* AlB2GaN4 (space group P3m1): r²SCAN calculated largest Eg near the Fermi energy 4.126 eV, calculated electronic gap between occupied and empty levels 4.126 eV
* MgSSeZn(11-20) slab (space group P3m1), 16.1 Å thick film: DFT-LDA (remark: doubtful: it includes the strain energy of another functional's geometry) E_surf 0.43 J m⁻²